With HSE, we obtain for Cs2SrSnO4 (I-4) a calculated least direct gap of 4.22 eV, a density of 4.66 g/cm³ and an energy above competing phases of 31 meV/atom.